* Ta diffusion along the Σ13 (31-40)[0001] symmetric tilt grain boundary in hcp Ru: RPBE (remark: the same calculation in r2SCAN missed its lab check; may depend on the cell's width) energy barrier for Ta interstitial or interstitialcy migration along [0001] 1.46 eV, energy barrier for Ta interstitial or interstitialcy migration along [5-720] 1.88 eV